Simulation summary

Crystal & Symmetry & Theory & 4d-projected local density of states at the Fermi level per eV per strontium atom & 5d-projected local density of states at the Fermi level per eV per gold atom & 4s-projected local density of states at the Fermi level per eV per gallium atom & 4p-projected local density of states at the Fermi level per eV per gallium atom \\
\hline
tetragonal Sr2AuGa7 & P-4m2 & r2SCAN & 0.21 & 0.095 & 0.029 & 0.21 \\